Calculated properties

Task: estimate the HSE06 result for Rb2CaBrClI2 (Immm).
Answer: mean distance from Br to its 2 nearest neighbours 2.848 Å

Task: estimate the PBEsol result for VH4O2Br2 (C2/m) (remark: not the ground state).
Answer: mean distance from Br to its 2 nearest neighbours 2.292 Å

Task: estimate the HSE06 result for Cs2Pb2Br3Cl3 (Cm).
Answer: mean distance from Br to its 2 nearest neighbours 3.048 Å and mean distance from Cl to its 2 nearest neighbours 2.929 Å